[r2SCAN ΔSCF on r2SCAN+rVV10 geometries] hydroxylated anatase TiO2(001) at a terminal OH coverage of 4.7 nm⁻², O atom (in C3H9O3Ti; bonded to C and Ti; one of 2 alike) of the adsorbed product of the step O-H* + Ti(OMe)4 → O-Ti(OMe)3* + MeOH, adsorbate coverage of 0.78 per nm² (remark: its lab check passed, but had no case like this; the real surface's full reconstruction is left out; the product may have lower forms): core-level O 1s binding energy (from the vacuum level of the adsorbate-free surface, calibrated to one measured line) = 537.03 eV, core-level O 1s binding-energy shift (relative to the substrate's own line) = 1.38 eV, initial-state part of the O 1s shift (relative to the substrate's own line) = 0.24 eV, final-state (screening) part of the O 1s shift (relative to the substrate's own line) = 1.14 eV
[dielectric-dependent r2SCAN hybrid on r2SCAN geometries] SiC in P63mc, Al on Si's site at the Si core of the basal 90° Shockley partial, 4H polytype, Burgers vector 1/3⟨1-100⟩, line along ⟨11-20⟩, glide plane (0001), core structure: glide set, with the single-period reconstruction, one defect per 12.3 Å of line (remark: the same calculation in r2SCAN missed its lab check in Si): binding energy to the dislocation (positive if they attract, charge -1) = 0.47 eV
[LAK ΔSCF on r2SCAN geometries] In-Ga-Zn oxide (amorphous, 4:1:1 metal atomic ratio), O atom (of a hydroxyl; neighbours Zn at 2.10 Å (which has 4 O), In at 2.25 Å (5 O), In at 2.28 Å (6 O); H at 0.973 Å; 0.97 Å from the defect) at interstitial H (charge -1; as a hydroxyl; nearest metals Zn at 2.3 Å, In at 2.6 Å, In at 2.6 Å, Zn at 2.9 Å and In at 3.0 Å) (remark: a learned potential made the glass; it may ionize in a larger cell; metals trap two of the electrons, and in HSE06 such forms are almost never as stable as charge +1; without the cell's charged background, about 0.2 eV higher per unit of positive charge): core-level O 1s binding-energy shift (relative to its element's mean in the defect-free film) = 1.71 eV
[RPBE//r2SCAN+rVV10] bare SnO2 rutile (110), etch step *SnBr + HBr(g) → *SnBr-Br + H (on 1 O) (HBr splitting its H-Br bond; once the site has reacted with 1 HBr), periodic slab with a lateral area of 1.29 nm² (remark: not checked against measurements; a higher saddle may lie on the way; other bonds change too; sensitive to the slab's thickness; the product isn't quite the equation's; the saddle covers only a later part of the step; the saddle covers only part of the step): reverse barrier = 0.28 eV
[RPBE on rescaled r2SCAN geometries] Ru in P63/mmc, Mg-C pair (Mg on Ru's site and interstitial C), 96-site supercell, 3.29 Å apart, sharing 3 host neighbours, C beside 6 Ru (remark: not checked against measurements; the interaction reaches far, so further shells and periodic images may matter): binding energy (positive if they attract) = 0.220 eV
[DFT (PBEsol)] uncovered (111) face of rhodium, band of the antisymmetric deformation of CH3 bonded to two Rh (the lower in wavenumber of 2 such; one mode per cell) at the reacting site after the step AlMe3 → AlMe2* + Me*, lateral cell size 1.0 nm² (remark: such values missed their lab check in r2SCAN+rVV10; the product may have lower forms): harmonic wavenumber = 1160 cm-1
[r2SCAN on HSE06 geometries] BN in F-43m, (C_B + V_N) complex, charge +1, spin 1/2, about C3v symmetry, nucleus: N with 1 C at 1.47 Å and 3 B at 1.58 to 1.59 Å, 1.47 Å from the atom with the most spin, mean of 3 alike: quadrupole coupling eQVzz/h of ¹⁴N = 2.41 MHz, net spin on the atom (in its Voronoi cell) = 0.019 electrons
[HISS] interstitial carbon close to the interface of Al2O3 with the (0001) face of 4H-SiC, 4.4 Å into the 4H-SiC from interface 1, the Si face, (0001), of 4H-SiC against Al2O3, bonded to 1 C + 2 Si at charge +2, bonded to 1 C + 3 Si at charge -2, Fermi level at the VBM of 4H-SiC, against graphite (remark: one site in one model; not checked against measurements): formation energy (charge +2) = 3.56 eV, formation energy (charge +1) = 4.67 eV, formation energy (charge 0) = 6.49 eV, formation energy (charge -1) = 9.22 eV, formation energy (charge -2) = 12.46 eV
[optB88-vdW//rev-vdW-DF2] loss of one Br atom from adsorbed MoO2Br2 to the Mo(321) surface, leaving MoO2Br* and Br*, at a NH precoverage of 12.6 per nm², simulation cell of 1.11 nm² in the surface plane (remark: the same calculation in rev-vdW-DF2 missed its lab check on clean surfaces' barriers; it may split as it lands; a ligand has nearly left the adsorbed molecule): activation barrier from the adsorbed reactant = 0.10 eV
[ωB97M(2) with measured sublimation enthalpies] reaction Ni(Me-amd)2(g) → Ni(s) + 2 C2H4(g) + 4 HCN(g) + 3 H2(g), Me-amd: N,N'-dimethylacetamidinate (remark: the same calculation in ωB97M-V missed its lab check): reaction enthalpy at 298 K = 5.93 eV
[HSE06 on r2SCAN+rVV10 geometries] Al,P-codoped polar orthorhombic Hf0.5Zr0.5O2 (Pca2₁) with 3.12% Al and 3.12% P on the cation sites, zero pressure, single Hf15Zr15AlPO64 SQS realization, lowest switching path found with all atoms free to move independently, 32 f.u. (remark: the saddle is unconfirmed): calculated band gap (at the transition state) = 5.59 eV
[r2SCAN+rVV10] β-Si3N4(0001) with a mixed termination of 6.0 OH nm⁻² and 6.0 NH nm⁻², etch step (*N)2(*NH)Si(OH) + HF(g) + NH3(g) → (*N)(*NH)SiF(OH) + *NH + NH3(g) (HF breaking the Si-N back bond (to *N), with NH3 as the proton's relay), periodic slab with a lateral area of 1.50 nm² (remark: this method missed its lab check on barriers; a higher saddle may lie on the way; the saddle covers only a later part of the step; the surface is metastable, as it has a lower form): transition-state energy (relative to the separated reactants) = -0.11 eV